With LC-ωPBE-D3(BJ)/SMD//B3LYP-D4, we obtain for the aqueous oxidation of the Si-Si bond of SiF3-SiF3 (a cluster model of silicon) by peracetic acid (3 further explicit waters, etchant at 1 mol/L, multistep oxidation) (remark: this method missed its lab check) a Gibbs energy of the fourth intermediate relative to the separated reactants (with the bond whole, 25 °C) of -11.7 kJ/mol, a Gibbs energy of the fifth transition state relative to the separated reactants (2 Si-O bonds form, Si-Si breaks and O-O breaks, 25 °C) of 18.9 kJ/mol and a relative Gibbs energy of the post-reaction complex (25 °C, separated reactants as zero) of -590.4 kJ/mol. Calculations on aqueous-phase rupture of the Si–O linkage by H3PO4 in tin silicate modeled as the cluster Si(OH)3-OSn(OH)3 (3 further explicit waters, etchant at 1 mol/L, associative path) with LC-ωPBE-D3(BJ)/SMD//B3LYP-D4 (remark: this method missed its lab check; includes the metal's uptake of water; the metal may hold too few waters; forms with a further bridge, which can be much lower, were left out) yield a ΔG_IM4 relative to the sum of the isolated reactants (adduct, T = 25 °C) of -0.5 kJ/mol.